DFT results

Compound	Space group	Case	lab value	Theory	Remark	Result
Fe7Ru	P-6m2	Mo on the Fe site (site 3 of 3), 1 in 21	-	TPSS	doubtful: it includes the strain energy of another functional's geometry	substitution energy -0.20 eV
geversite (platinum diantimonide)	-	(001)-oriented surface, 9.8 Å film	-	SevenNet-l3i5 (machine-learned potential)	-	surface energy 0.58 J/m²
ZnCdCu2F8	I422	-	-	DFT-HSE06	-	magnetic moment 0.17 μB per atom
CaRbF3	Pm-3m	-	shear modulus 27.28 GPa (cubic perovskite, 298 K, Hill average of measured single-crystal elastic constants, ultrasonic pulse)	DFT-PBE	-	shear modulus (Hill average) 26.25 GPa; Young's modulus (Hill average) 66.46 GPa; elastic constant C11 99.89 GPa; elastic constant C12 21.05 GPa; elastic constant C44 19.88 GPa; highest zone-centre vibration of the computed cell 446.0 cm⁻¹
CsBa2	P63/mmc	-	-	MS2	doubtful: it includes the strain energy of another functional's geometry	formation energy 0.24 eV per atom
indium arsenide	-	neutral interstitial As, 32-atom cell, In-rich	-	MACE-MPA-0 (machine-learned potential)	-	formation energy 2.54 eV
LuAl3	P63/mmc	-	-	DFT-PBEsol	-	lattice constant a 6.047 Å; lattice constant c 4.586 Å; density 5.853 g/cm³; mean distance to the nearest neighbour 2.829 Å; shortest distance between two atoms 2.782 Å
Ta5As4	I4/m	neutral As vacancy, 27-atom cell	-	DFT-PBEsol	-	mean outward shift of the defect site's first shell of neighbours 0.005 Å; largest shift of a host atom 0.068 Å